Calculated properties

SnSi10C (Pm), neutral C vacancy, 48-atom cell, from the pure elements
functional: MACE-MPA-0 (machine-learned potential)
formation energy: -0.9 eV

HgZn5Te6 (R3, no. 146), Sb replacing Te (site 2 of 4), substitution level 1/12
functional: HSE06
substitution energy: 1.9 eV

CeGaO3 (R-3c)
functional: PBEsol
reflectance at 589 nm: 15.92 %
refractive index at 589 nm: 2.328
extinction coefficient at 589 nm: 0.025
refractive index at 193 nm: 2.677
extinction coefficient at 193 nm: 0.728

HgZnTe2 (I-42d, no. 122)
functional: PET-OMat-S (machine-learned potential)
shear modulus (Hill average): 17.38 GPa
Young's modulus (Hill average): 45.08 GPa
elastic constant C11: 51.02 GPa
elastic constant C12: 30.28 GPa
elastic constant C13: 29.96 GPa
elastic constant C33: 50.42 GPa

HfMo3Se2Te6 (P3m1, no. 156)
functional: r2SCAN
density of states within about 0.4 eV of the Fermi level: 0.218 states/eV per atom

RaGaAs (P3m1), (11-20) surface, 13.1 Å film
functional: HISS
theoretical band gap: 0.4 eV

TiVC (I-4m2, no. 119), (100) slab, slab thickness = 8.2 Å
functional: HSE06
theoretical band gap: 0.0 eV

CaTaGe (P4/nmm, no. 129), (101) slab, slab thickness = 14.3 Å
functional: r2SCAN
mean distance to the nearest neighbour: 2.785 Å
distance between the film's outermost nuclei: 13.39 Å
shortest distance between two atoms: 2.572 Å

Sc2In2S (R-3m, no. 166)
functional: HSE06
density of states within about 0.2 eV of the Fermi level: 0.496 states/eV per atom

Ag12CuIn3 (P4/mmm, no. 123), neutral vacant Ag site (site 4 of 5), 32-atom host supercell
functional: r2SCAN
density of states within about 0.4 eV of the Fermi level: 0.302 states/eV per atom

MgScAu2 (Fm-3m, no. 225), neutral Mg antisite on the Au site, 64-atom host supercell
functional: GAM
density of states within about 0.4 eV of the Fermi level: 0.596 states/eV per atom

Rh3CuZn2 (Cmmm)
functional: r2SCAN+SOC
density of states within about 0.4 eV of the Fermi level: 1.075 states/eV per atom

MoPt2Ag (P4/mmm, no. 123)
functional: PBEsol
formation energy: -0.2 eV per atom

MgCd4S2Se3 (Cm, no. 8), Li replacing Cd (site 2 of 4), substitution level 1/12
functional: optB88-vdW
remark: doubtful: it includes the strain energy of another functional's geometry
substitution energy: -0.1 eV

MgTa2S4 (Pnnm)
functional: PET-MAD-S 1.6+D3(BJ) (machine-learned potential)
formation energy: -1.5 eV per atom

GaAlBAs3 (Imm2, no. 44), (100) slab, slab thickness = 3.8 Å
functional: HISS
theoretical band gap: 2.2 eV